{"formula": "Ti4N", "sg": "Cmmm", "xc": "r2SCAN meta-GGA", "formation energy [eV per atom]": -0.84}